NaScS2 (R-3m) was studied in r2SCAN, harmonic, where its mean force constant of Na by r2SCAN equals 38 N/m.